Simulation summary

Calculations on MoZn$_{5}$ [Immm, No. 71] with r2SCAN meta-GGA yield a modulus of rigidity (G) of 68 GPa and a Young's modulus E of 174 GPa. Calculations on LuNiBC [P4/nmm, No. 129] with r2SCAN meta-GGA yield a mass density of 9.38 g/cm³, an E$_{hull}$ (compound itself excluded from the hull) of -44 meV atom⁻¹, an E$_{coh}$ per atom of 6.34 eV per atom and a density of states at the Fermi level of 0.16 per eV per atom. With r2SCAN meta-GGA, we obtain for Sc$_{4}$TiN$_{5}$ [I4/mmm, No. 139] an elongation of the equilibrium crystal shape of 1.01, an equilibrium morphology flatness of 1, a mean surface energy of the equilibrium morphology of 1.322 J/m^2, an energy of formation for a particle 5 nanometres in size of -1.991 eV per atom and a Wadell sphericity of the Wulff polyhedron of 0.81. Calculations on Ba$_{2}$MgO$_{3}$ [Immm, No. 71] with HSE06 hybrid DFT yield a computed minimum vertical gap between the valence and conduction bands of 3.03 eV. Calculations on a (0001)-oriented surface of BaCu$_{2}$Ge [P6$_{3}$/mmc, No. 194] (slab: large) with RPBE yield a RPBE ΔE$_{ads}$(*H) of -0.50 eV, a RPBE ΔE$_{ads}$(*S) of -2.32 eV and a RPBE adsorption energy of H relative to that of S of 1.81 eV. With r2SCAN meta-GGA, we obtain for a (0001)-oriented surface of HfNb$_{2}$C$_{2}$ [R$\bar{3}$m, No. 166] a surface formation energy of 2.65 J/m^2. Calculations on Ca$_{2}$AsO$_{3}$N [Pnma, No. 62] with r2SCAN meta-GGA yield a volume of 13.6 A^3/atom. With r2SCAN meta-GGA, we obtain for Al$_{7}$CrW$_{12}$O$_{48}$ [P1, No. 1] a mass density of 5.07 g/cm³, an E$_{hull}$ (compound itself excluded from the hull) of 15 meV atom⁻¹ and an E$_{coh}$ per atom of 6.39 eV per atom. Calculations on Sc$_{6}$N$_{5}$ [C2/m, No. 12] with r2SCAN meta-GGA yield an enthalpy of formation of -2.00 eV per atom. With r2SCAN meta-GGA, we obtain for Nb$_{5}$W$_{4}$ [I4/mmm, No. 139] an enthalpy of formation of -0.04 eV per atom. With RPA, on RPBE's structures, we obtain for the (100) surface of NiIr3Si2 [P-4m2] an adsorption energy of CO in the random phase approximation of -1.75 eV. With r2SCAN meta-GGA, we obtain for D019 WIr$_{3}$ [P6$_{3}$/mmc, No. 194] a modulus of rigidity (G) of 211 GPa and a Young's modulus E of 534 GPa. With r2SCAN meta-GGA, we obtain for magnesium aluminium oxide spinel [Fd$\bar{3}$m, No. 227] (remark: no self-trapped carrier was found) a self-trapping energy E$_{ST}$ for electrons of 0.00 eV. Calculations on a (0001)-oriented surface of LiGdS$_{2}$ [R$\bar{3}$m, No. 166] with r2SCAN meta-GGA yield an IP of 4.90 eV. Calculations on a (10$\bar{1}$0)-oriented surface of Ta$_{2}$V$_{3}$Ge [P6$_{3}$/mmc, No. 194] with r2SCAN meta-GGA yield an E$_{vac}$ − E$_{F}$ of 4.41 eV. Calculations on PrCuAsO [P4/nmm] with HSE06 hybrid DFT yield a volume of 17.8 A^3/atom. With r2SCAN+rVV10, we obtain for Ba$_{2}$RhZn [P6$_{3}$/mmc, No. 194] (remark: the magnetic order is undecided) a largest local moment of 0.04 Bohr magnetons, a net magnetization of 0.05 T and an absolute DOS spin polarization at E$_{F}$ of 12 %. With r2SCAN meta-GGA, we obtain for a neutral La monovacancy (V$_\text{La}$) in LaAu [Pnma, No. 62] a change in net spin moment caused by a single vacancy of 0.00 Bohr magnetons. With HSE06, of the electrons alone, at long wavelengths, we obtain for strontium monofluorophosphate [P2$_{1}$/c, No. 14] a birefringence of 0.047 and a refractive index n of 1.553. Calculations on cadmium carbodiimide [I$\bar{4}$2d, No. 122] with HSE06 hybrid DFT yield a computed E$_{g}$ of 3.77 eV. Calculations on TiGeO4 [P-421m] with r2SCAN meta-GGA yield a modulus of rigidity (G) of 131 GPa and a Young's modulus E of 333 GPa. With r2SCAN+rVV10, we obtain for Ba2Cd6In [P-3m1] an enthalpy of formation of -0.33 eV per atom. Calculations on Rh$_{3}$Cu$_{2}$ [R$\bar{3}$m, No. 166] with r2SCAN meta-GGA (remark: the magnetic order is undecided) yield a largest local moment of 0.20 Bohr magnetons, a net magnetization of 0.05 T, an absolute DOS spin polarization at E$_{F}$ of 13 % and an energy by which FM order is favored over the best competing order of 1 meV per magnetic atom. With r2SCAN meta-GGA, we obtain for a (0 1 0)-oriented surface of Nd$_{3}$SbSe$_{2}$ [Immm, No. 71] a DFT-r2SCAN adsorption energy of atomic hydrogen of 0.23 eV, a NH$_{2}$ adsorption energy using the regularized-restored SCAN (r²SCAN) functional of -0.66 eV and a difference in adsorption energy (H minus NH$_{2}$) at the r2SCAN level of 0.89 eV.